Simulation summary

As in the symmetric tilt Σ3(111)/[11̄0] GB of fcc Cu, one segregated atom for every 0.66 nm² of boundary | r²SCAN (remark: not checked against measurements) | solute segregation energy at the fracture surface, lowest-energy site of both surfaces, relative to a substitutional site in bulk Cu (negative means attraction to the surface): -1.33 eV